Simulation summary

Al9Mg4CuSi9O36 (space group P2, monoclinic) by r2SCAN shifted to the HSE06 gap -> refractive index at 589 nm (along b) 1.51, refractive index at 589 nm (at 20° from a) 1.52, refractive index at 589 nm (at 49° from c) 1.52
cesium rubidium chromium chloride (CsRb2CrCl8) (space group P2/m, monoclinic) by HSE06 -> sizes of the largest moments within atomic spheres (Cr) 2.50 μB
Ba2Mg16Zn (space group R3m) by r²SCAN -> elastic constant (C11) 63.6 GPa, elastic constant (C12) 19.9 GPa, elastic constant (C13) 13.9 GPa, elastic constant (C33) 73.5 GPa, elastic constant (C44) 19.1 GPa, elastic constant (C14) -0.9 GPa
strontium calcium aluminum antimonide (Sr2CaAl2Sb4) (space group C2/m, monoclinic) by r2SCAN+rVV10 -> volume 30.2 Å³ per atom
lanthanum tetraphosphate (space group C222_1, orthorhombic) by r²SCAN -> r2SCAN gap without the coupling 5.74 eV
intermetallic Ti4TaRu (space group C2/m, monoclinic) by r²SCAN -> field gradient Vzz (Ta) 7.55 ×10²¹ V/m², field gradient's asymmetry (Ta) 0.58, quadrupole coupling size (Ta) 579 MHz, highest NQR line (Ta) 120 MHz, field gradient Vzz (Ru) 5.58 ×10²¹ V/m², field gradient's asymmetry (Ru) 0.27
hafnium niobium carbide (Hf3NbC4) (space group R-3m, rhombohedral) by r²SCAN -> mean Bader charge (Hf) 2.06 e, mean Bader charge (Nb) 1.88 e, mean Bader charge (C) -2.01 e
NiPt (space group P2/m) by r²SCAN -> volume 13.2 Å³ per atom